When aqueous Si–N bond cleavage in Si(NHSiH$_{3}$)$_{2}$F-NHSiH$_{3}$ (Si3N4 cluster model) by H2O with the assistance of H$_{3}$PO$_{4}$ (3 further explicit waters, etchant at 1 mol/L, associative path) is calculated with r2SCAN-D4/SMD//B3LYP-D4 (remark: this method missed its lab check), the Gibbs energy of the seventh transition state relative to the separated reactants (Si-N breaks, 25 °C) is 32.7 kJ/mol.
We ran PW6B95-D3(BJ)//ωB97X-D3(BJ) on the gas-phase reaction MoOCl4 + Si(OCH3)(OSiH3)3 → Mo(OSi(OSiH3)3)(CH3O)Cl4 (second reactant: a molecular model of a methoxy group; surface modeled: silica) (remark: not checked against measurements) and found that its reaction enthalpy at 298 K is -36.9 kJ/mol.
We ran HSE06-D3(BJ) on r2SCAN+rVV10 geometries on a parallel bilayer of GaSe-type AlSe on HfSe$_{2}$ in AbC AbbA stacking (sites lettered from the bottom, anions in capitals, strained to a common lattice) (remark: not checked against measurements) and found that its electrostatic potential step (vacuum above minus below) is 53.9 mV.
When boron-site manganese (MnB) in Al$_{7}$BN$_{8}$ (Cm) (an ordered alloy) is calculated with HSE06 hybrid DFT (remark: this method missed its lab check), the highest stable charge is 2 e and the lowest stable charge is -1 e.
When decohesion at a (001) layer of iridium atoms substituting for molybdenum in MoSi$_{2}$ (I4/mmm) (C11b structure, 2.44 Ir per nm² or 1 per 4 primitive cells of the plane, neutral cell, cut between atomic planes 1.33 Å apart, with Si outermost on both sides) is calculated with PBEsol on rescaled r2SCAN geometries (remark: not checked against measurements), the change in the relaxed work of separation per Ir atom (its segregation energy from the crystal to the new surface, negative if it embrittles) is -1.35 eV, the relative change in the relaxed work of separation (from the pure crystal's) is -10.1 % and the relaxed work of separation (both faces together) is 4.74 J/m².
We ran PBEsol on HSE06 geometries on N on O's site next to a vacancy of Mg in MgO (Fm-3m) (charge +1, spin 1, about Cs symmetry) (remark: such values missed their lab check; not corrected for spin contamination) and found that its zero-field splitting D (spin-spin part only) is 32883 MHz and its size of the zero-field splitting E (spin-spin part only) is 213 MHz.
We ran r2SCAN+rVV10 on a loss peak (mostly the O-H stretch of hydrogen-bonded OH bonded to two Hf) in the infrared difference spectrum (after less before, reacting groups only, field normal to the surface, 20 cm-1 line width) of the step O-H* + O-Hf(OH)3* → (O)2Hf(OH)2* + H2O (earlier: HfCl4 binds at O-H and loses Cl as HCl, then H2O replaces the grafted group's Cl with OH, releasing HCl (three times)) on hydroxylated ($\bar{1}$11) surface of monoclinic HfO$_{2}$ with 2.3 terminal OH/nm² and 2.3 bridging OH/nm² (1.3 nm² cell) (remark: not checked against measurements; the product may have lower forms) and found that its infrared intensity lost (per cell, as that of one line of the same height) is 31 km/mol.
We ran ωB97M-V/C-PCM//B3LYP-D4 on the aqueous H$_{2}$O$_{2}$/F⁻ oxidation of the Si-C bond of the cluster SiF$_{3}$-CH$_{2}$SiH$_{3}$, modelling SiC or SiCO (3 further explicit waters, etchant at 1 mol/L, its parts already together, multistep oxidation) (remark: this method missed its lab check; no saddle was found, so a constrained structure stands in for it; in ωB97M-V/SMD it lies below a neighboring minimum, so is no barrier from that side) and found that its Gibbs energy of the first transition state relative to the separated reactants (Si-F forms, 25 °C) is 29.6 kJ/mol.
When Ge-H bond cleavage in Ge(SiH$_{3}$)$_{3}$-H, a SiGe cluster model, by aqueous acid hydrolysis with H$_{3}$O⁺ (3 further explicit waters, etchant at 1 mol/L, direct path with no adduct) is calculated with r2SCAN-D4/SMD//B3LYP-D4 (remark: this method missed its lab check; ωB97M-V's barriers for Ge and SiGe are far above those from measured etch rates), the Gibbs energy barrier at 25 °C (largest rise from the reactants or any minimum reached first) is 142.3 kJ/mol and the log10 of the Eyring rate per bond in s⁻¹ (25 °C, 1 mol/L of etchant) is -12.1.
When the band of the Si-N stretch of NH2 bonded to Si (mixed with the motion of the slab's own bonds; the lower in wavenumber of 2 such; one mode per cell) at the reacting site after the step Ru(chd)(CO)3 → Ru(chd)(CO)2* + CO (chd = 1,3-cyclohexadiene) on (0001)-oriented β-Si$_{3}$N$_{4}$ with 6.0 NH$_{2}$ and 6.0 NH surface species per nm² (1.5 nm² cell) is calculated with DFT (PBEsol) (remark: not checked against measurements; the product may have lower forms), the infrared intensity (per cell, field normal to the surface) is 22 km/mol.
When an O atom (bonded to 2 In and 1 Zn; 2.28 Å from the defect) at an O vacancy with one H 4.6 Å away (charge +1; as H on metal; the missing O was bonded to 1 In and 3 Zn; the metals nearest to the vacant site are Zn at 1.9 Å, Zn at 2.3 Å, In at 2.6 Å, Zn at 2.9 Å and Ga at 3.2 Å) in a-InGaZnO$_{4}$ model prepared by cooling at 270 K/ps is calculated with HSE06 on r2SCAN geometries (remark: such values missed their lab check; a learned potential made the glass; includes a lasting rearrangement of the glass), the quadrupole coupling C_Q of ¹⁷O is 6.05 MHz.
We ran ωB97M-V/SMD//B3LYP-D4 on the intermediate in the aqueous cleavage of the Si-B bond of SiH2(OH)-BH3⁻ (a cluster model of boron-doped silicon) by water (helped by H3PO4) (3 further explicit waters, etchant at 1 mol/L, direct path with no adduct; at this point: with the bond whole) and found that its Si-B Wiberg bond order (bond to the leaving group) is 0.37, its intrinsic atomic orbital charge on the central Si is 1.25 e and its intrinsic atomic orbital charge on the leaving B is -0.34 e.